Simulation summary

- MgZn2O3 (11-20) (P3m1, No. 156), 8.2 Å thick film: GGA-PBE surface energy γ 1.0 J/m^2
- LaCo2Ge (11-20) (R-3m, No. 166), 4.0 Å thick film: r2SCAN meta-GGA surface energy γ 1.4 J/m^2
- AuAg3 (0001) (P63/mmc, No. 194), 9.6 Å thick film: PET-OMat-S (machine-learned potential) surface energy γ 0.7 J/m^2
- monoclinic zirconia (001), 5.2 Å thick film: GGA-PBE (remark: doubtful: it includes the strain energy of another functional's geometry) surface energy γ 1.0 J/m^2 [lab value: ZrO2 (monoclinic, P21/c): mean surface energy 3.4 J/m² (surface enthalpy, anhydrous surface, averaged over facets, calorimetry on nanoparticles)]
- RuCoAl4 (R-3m), (11-20) surface, 6.1 Å film: GGA-PBE surface energy γ 1.4 J/m^2
- Mg2Sc (P63/mmc), (10-10) surface, 11.1 Å film: PET-OMAD-S (machine-learned potential) surface energy γ 0.9 J/m^2
- Ag2F (silver subfluoride) (P-3m1, No. 164), (11-20) surface plane, 4.3 Å thick film: PBE+D4 surface energy γ 1.0 J/m^2
- Al2NP (11-20) (P3m1, No. 156), 5.2 Å thick film: GGA-PBE surface energy γ 0.7 J/m^2
- layered LiTiO2 (11-20) (R-3m, No. 166), 5.8 Å thick film: r2SCAN meta-GGA surface energy γ 1.9 J/m^2
- CrF2 (chromium(II) fluoride) (P21/c, No. 14), (001) surface plane, 7.1 Å thick film: CHGNet 0.3.0 (machine-learned potential) surface energy γ 0.5 J/m^2
- FeNiB2 (P21/m), (010) surface, 7.5 Å film: GGA-PBEsol (remark: doubtful) surface energy γ 3.3 J/m^2
- Au2Cu (P-3m1), (0001) surface, 6.6 Å film: PET-OMat-S (machine-learned potential) surface energy γ 0.6 J/m^2